Ni$_5$Cu$_6$ (space group No. 12), (100) surface, t$_{film}$ = 12.2 Å by MS-PBEl -> density of electronic states g(E) within roughly 0.2 eV on either side of the Fermi level 1.127 states/eV per atom
ScPd$_6$Ga$_2$ (space group No. 12) by rev-vdW-DF2 -> density of electronic states g(E) within roughly 0.2 eV on either side of the Fermi level 0.416 states/eV per atom